Within DFT (r2SCAN), the (001) face of V3AuC2 (space group P2/m, no. 10) is found to have a surface energy of 0.9 J m⁻².
NaPd3AsP5 (space group C2/c, no. 15) was studied in DFT (r2SCAN), where its magnetic moment per atom equals 0.0 μB per atom.